LiNi2Si [Fm-3m] by isotropic Eliashberg theory in r2SCAN -> isotropic Eliashberg T_c (r2SCAN) 0.0 K
PtNb2C [P63/mmc] by isotropic Eliashberg theory in r2SCAN -> isotropic Eliashberg T_c (r2SCAN) 7.0 K